The (10$\bar{1}$0) face of Al1 Ca2 Zn3 in No. 194 (d$_{slab}$ = 4.8 Å) was studied in LDA (remark: doubtful: it includes the strain energy of another functional's geometry), where its surface energy per unit area equals 1.27 J/m². Within r2SCAN, the (101) face of Al5 Pt4 Rh1 in No. 83 (d$_{slab}$ = 8.5 Å) is found to have a surface energy per unit area of 1.61 J/m². Within r2SCAN+rVV10, the (110) face of Cs2 Ni1 Pt2 Se4 in No. 69 (d$_{slab}$ = 11.3 Å) is found to have a surface energy per unit area of 0.96 J/m². Within PET-OMat-S (machine-learned potential), the (110) face of Cu2 Hf1 in No. 139 (d$_{slab}$ = 4.6 Å) is found to have a surface energy per unit area of 1.42 J/m². The (11$\bar{2}$0) face of Hg1 K4 P2 in No. 166 (d$_{slab}$ = 11.2 Å) was studied in WC (remark: doubtful: it includes the strain energy of another functional's geometry), where its surface energy per unit area equals 0.37 J/m². Within r2SCAN, the (110) face of Hf3 Mn4 Ta1 in No. 123 (d$_{slab}$ = 10.9 Å) (remark: doubtful) is found to have a surface energy per unit area of 1.83 J/m². The (10$\bar{1}$0) face of In1 Pd1 Sr1 in No. 189 (d$_{slab}$ = 19.6 Å) was studied in r2SCAN+D3(BJ)-ATM, where its surface energy per unit area equals 0.93 J/m². The (001) surface of Pd2Ni in I4/mmm (10.9 Å film) was studied in WC (remark: doubtful: it includes the strain energy of another functional's geometry), where its surface energy per unit area equals 1.78 J/m². Within r2SCAN, the (11$\bar{2}$0) face of Cu1 Ni1 Ta1 in No. 187 (d$_{slab}$ = 8.3 Å) is found to have a surface energy per unit area of 2.60 J/m². Within HSE12s, the (11$\bar{2}$0) face of Co3 Zn1 in No. 187 (d$_{slab}$ = 3.8 Å) (remark: doubtful: it includes the strain energy of another functional's geometry) is found to have a surface energy per unit area of 1.10 J/m². The (11$\bar{2}$0) face of La4 N2 O1 in No. 166 (d$_{slab}$ = 5.4 Å) was studied in HSE06 (remark: doubtful: it includes the strain energy of another functional's geometry), where its surface energy per unit area equals 0.83 J/m². Within HISS, the (11$\bar{2}$0) face of Ag2 As1 Ba2 Sb1 in No. 187 (d$_{slab}$ = 7.0 Å) (remark: doubtful: it includes the strain energy of another functional's geometry) is found to have a surface energy per unit area of 0.76 J/m².